DFT results

Compound, Space group, System, Theory, Remark, Result
monoclinic TaTe3, "P2_1/m, no. 11", "V_Te^× center (site 5 of 6), 32-atom simulation cell", vdW-DF-cx, -, highest spin moment of any atom 0.004 μ_B
cubic Pd6BiO8, "Fm-3m, no. 225", "Bi_Pd^× center, pure-element reservoirs, 30-atom supercell", PBEsol, -, formation enthalpy -0.71 eV
tetragonal Sc2HfGe2, "P4/mbm, no. 127", "(100) slab, 10.7 Å slab", HSEsol, -, WF 3.64 eV
tetragonal BaCaPb, "P4/nmm, no. 129", -, N12-SX, -, calculated energy gap 0.44 eV
tetragonal MnAu2Al, "P4/mmm, no. 123", "V_Mn^× center, 32-atom simulation cell", r2SCAN, not the ground state, average outward displacement of the defect's nearest neighbors -0.055 Å; maximum host-atom displacement 0.067 Å
VMnIrNi, Pmmm, -, r2SCAN, doubtful, a-axis lattice constant 3.653 Å; unit-cell parameter b 3.672 Å; c 3.808 Å
monoclinic ScAsO4, "P2_1/c, no. 14", -, PBEsol, -, heat of formation -2.28 eV per atom
trigonal MgCd2Se2Te, "P3m1, no. 156", "(11-20) slab, 8.7 Å slab", HSE06, -, calculated energy gap 2.46 eV